{"formula": "amorphous SiO2 with 4.1 OH per nm²", "case": "reaction O-H* + MoO2Cl2 → O-MoO2Cl* + HCl at a full inhibitor layer of phenylphosphonic acid (bound by PhPO3H2 + OH* → PC6H6O3* + H2O; 3.4 per nm²), less one molecule per cell,, 1.45 nm² cell", "xc": "r2SCAN+rVV10", "remark": "one patch of a glass that a learned potential made; the slab has a lower form", "QTAIM charge of the reacting O atom at the transition state [e]": -1.46, "QTAIM charge of the reacting H atom at the transition state [e]": 0.40, "QTAIM charge of the reacting Mo atom at the transition state [e]": 2.62, "QTAIM charge of the reacting Cl atom at the transition state [e]": -0.37}
{"formula": "a-HfO2 with a surface OH coverage of 6.7 per nm²", "case": "reaction O-H* + Hf(NMe2)4 → O-Hf(NMe2)3* + HNMe2 (Hf(NMe2)4 = tetrakis(dimethylamido)hafnium) at a full inhibitor layer of (dimethylamino)dimethyl(3,3,3-trifluoropropyl)silane (bound by SiMe2(C2H4CF3)(NMe2) + H* → SiC5H10F3* + C2H7N; 1.7 per nm²), in-plane cell area 1.19 nm²", "xc": "r2SCAN+rVV10", "remark": "a surface atom is drawn up, over an unknown barrier; one patch of a glass that a learned potential made", "QTAIM charge of the reacting O atom at the transition state [e]": -1.34, "QTAIM charge of the reacting H atom at the transition state [e]": 0.56, "QTAIM charge of the reacting Hf atom at the transition state [e]": 2.48, "QTAIM charge of the reacting N atom at the transition state [e]": -1.25}